Simulation summary

Compound	System	Theory	Remark	Result
a-Si₃N₄ with 4.3 NH₂/nm² and 4.3 NH/nm²	reaction Ru(tmm)(CO)3 → Ru(tmm)(CO)2* + CO (Ru(tmm)(CO)3 = tricarbonyl(trimethylenemethane)ruthenium) at a full inhibitor layer of trichloro(propyl)silane (bound by Si(nPr)Cl3 + H* → SiC3H7Cl2* + HCl; 2.6 per nm²), cell footprint 1.16 nm², gas pressure set to 10 Pa	transition-state theory on rev-vdW-DF2//r²SCAN+rVV10	not checked against measurements; a higher saddle may lie on the way; from a constrained structure, not a true saddle; its edge-sharing tetrahedra may be unusually reactive; one patch of a glass that a learned potential made; the slab has a lower form; with estimated vibrations	Arrhenius E_a of the reaction from the adsorbed state at 250 °C 2.55 eV; common logarithm of the forward reaction rate coefficient (per second, from the adsorbed state) at 250 °C -11.1; log10 of the backward rate constant (s⁻¹) at 250 °C 5.9; log10 of the reactive sticking probability at 250 °C -24.4
amorphous SiO2 with 4.1 OH per nm²	reaction O-H* + MoO2Cl2 → O-MoO2Cl* + HCl at a full inhibitor layer of trimethoxy(phenyl)silane (bound by SiPh(OMe)3 + H* → SiC8H11O2* + CH4O; 2.1 per nm²), 1.45 nm² cell, gas at 10 Pa	transition-state theory on HSE06-D3(BJ)//r²SCAN+rVV10	not checked against measurements; one patch of a glass that a learned potential made; the slab has a lower form; with estimated vibrations	Arrhenius E_a of the reaction from the adsorbed state at 400 °C 0.56 eV; common logarithm of the forward reaction rate coefficient (per second, from the adsorbed state) at 400 °C 9.0; log10 of the backward rate constant (s⁻¹) at 400 °C 10.8; log10 of the reactive sticking probability at 400 °C -4.0